Computed values

the anatase polymorph of TiO2 with substitution of 1 Ti by Bi and 1 O by F in every 8 formula units (lowest arrangement found, stress-free) was studied in r2SCAN+rVV10 (remark: this method missed its lab check; these methods wrongly put other TiO2 phases below rutile), where its total-energy difference (this phase minus rutile) equals -39.8 meV per formula unit. Within DFT-PBEsol, α-PbO2-type TiO2 with 2 Ga for Ti and 1 O vacancy in 16 formula units (lowest arrangement found, stress-free) (remark: the same calculation in r2SCAN+rVV10 missed its lab check; these methods wrongly put other TiO2 phases below rutile; the α-PbO2-type cell's phonons weren't tested) is found to have a total-energy difference (this phase minus rutile) of 12.7 meV per formula unit.